With r2SCAN meta-GGA, we obtain for tetragonal BeMnTi₄Si₂ [I4/mcm, tetragonal] a formation energy from the elements of -0.55 eV/atom.